Computed values

When SiO$_{2}$ (space group Ibam) is calculated with DFT (r2SCAN), the net magnetic moment μ is 0.00 μB/atom. When NiIr2O5 (space group C2/m) is calculated with r2SCAN+U, the net magnetic moment μ is 0.00 μB/atom.